Calculated properties

An O atom (in C6H18N3O3Zr; bonded to 2 O; accepting an H bond from O) of the adsorbed product of the step O-Zr(NMe2)3* + O3 → O-Zr(NMe2)2(NMeCH2-OOOH)* (earlier: Zr(NMe2)4 binds at O-H and loses NMe2 as HNMe2) on α-cristobalite SiO$_2$(101) slab with single (Q3) silanols at a coverage of 4.9 nm⁻² (adsorbate coverage of 0.61 per nm²) was studied in r²SCAN+rVV10 (remark: the product may have lower forms), where its length of the shortest oxygen–oxygen bond equals 1.40 Å, its longest O–O bond length equals 1.47 Å, its H···A distance as acceptor A in O–H···A equals 1.93 Å and its height above the topmost non-hydrogen atom of the adsorbate-free surface equals 2.0 Å.